Calculated properties

* 4H-CSi [P6₃mc], carbon-chlorine pair (Cᵢ–Cl(C)), h configuration on the C sublattice, M(q = 0) = 1 μ_B, M(q = -1) = 0 μ_B: DD-r2SCAN + one-dimensional multiphonon theory with HSE06 coupling (remark: it has rearranged away from the named sites; such values missed their lab check badly, and real capture can be far faster) electron trapping cross-section at 300 K, direct multiphonon mechanism, trap charge 0 before capture 2.4e-14 cm²
* sapphire (Al₂O₃), vacancy-gallium pair (V(O)–Ga(Al)), total magnetization (μB): 0 for q = +2, 1 for q = +1, metastable minimum for q = +1: HSE06 + one-dimensional multiphonon theory (remark: one charge is never the lowest (negative U); other routes probably dominate; such values missed their lab check badly, and real capture can be far faster) electron trapping cross-section at 300 K, direct multiphonon mechanism, trap charge +2 before capture 1.3e-24 cm², electron trapping cross-section at 450 K, direct multiphonon mechanism, trap charge +2 before capture 1.6e-23 cm², electron capture coefficient Cn at 300 K by direct multiphonon capture, initial charge state +2 2.5e-17 cm³/s
* hafnium zirconium oxide (HfZrO₄) [Pc], hydrogen-scandium pair (Hᵢ–Sc(Hf)), total magnetization (μB): 1 for q = +1, 0 for q = 0, metastable minimum for q = +1: HSE06 + one-dimensional multiphonon theory (remark: the host also self-traps holes; such values missed their lab check badly, and real capture can be far faster) hole-capture cross section of the 0 charge state at 300 K, direct multiphonon process 1.3e-15 cm², hole-capture cross section of the 0 charge state at 150 K, direct multiphonon process 7.3e-16 cm², hole-capture cross section of the 0 charge state at 450 K, direct multiphonon process 1.9e-15 cm², hole trapping coefficient at 300 K via direct multiphonon emission, trap charge state 0 prior to capture 9.8e-09 cm³/s, activation energy of the hole capture cross section near 300 K for charge state 0 0.03 eV
* diamond cubic Si [Fd-3m], B on Si's site next to Ga on Si's site, net spin 1 μB at charge -1 and 0 μB at charge -2: DD-r2SCAN + one-dimensional multiphonon theory with HSE06 coupling (remark: the pair isn't bound at some charges; the carrier changes its orbital on the way; from an extrapolated curve; other routes probably dominate; such values missed their lab check badly, and real capture can be far faster) electron trapping cross-section at 300 K, direct multiphonon mechanism, trap charge -1 before capture 3.1e-20 cm²